Computed values

According to r2SCAN meta-GGA, SrSi (No. 63) has a Bader volume averaged over Sr sites of 21.6 Å3 and a Bader volume averaged over Si sites of 34.1 Å3.